Simulation summary

Crystal; Space group; Case; Method; Remark; Result
diamond cubic Si; Fd-3m; interstitial B, charge -1, C1 but nearly Cs symmetry, local vibrational mode: the 3rd highest of 3; r²SCAN; less sure, as it changed much in a smaller cell; "¹¹B→¹⁰B isotope shift of the harmonic frequency for the defect's B atom 5.6 cm-1; harmonic frequency shift Δω for ³⁰Si substituting for ²⁸Si at one neighbouring silicon site -4.5 cm-1"
monoclinic hafnium dioxide; -; nearest-neighbor Hᵢ–Ba_Hf pair, charge -3, C1 symmetry, local vibrational mode: the 3rd highest of 3; r²SCAN; may depend on the cell's size and k-points; Δω_harm (¹⁶O → ¹⁸O at an O site 2.28 Å from the defect H) -4.3 cm-1
wurtzite gallium mononitride; #186; nearest-neighbor Nᵢ–Si_Ga pair, charge 0, Cs symmetry, local vibrational mode: the 10th highest of 11, in a phonon gap; r²SCAN; its lab check passed, but had no case like this; "harmonic wavenumber shift Δν for ¹⁵N-for-¹⁴N substitution at the defect's nitrogen atom -1.1 cm-1; isotopic shift Δν in the harmonic approximation (³⁰Si relative to ²⁸Si at the Si atom of the defect) -6.0 cm-1"
4H-carborundum; #186; nearest-neighbor Cᵢ–Mg_Si pair, 4H polytype, charge 0, C1 symmetry, local vibrational mode: the highest of 2, mainly a stretch of C-C; r²SCAN; the structure may be metastable in r2SCAN; "change in harmonic wavenumber when the defect's carbon-12 atom is replaced by carbon-13 -33.4 cm-1; ¹²C→¹³C isotope shift of the harmonic frequency for one C atom 1.24 Å from the defect's C -42.2 cm-1"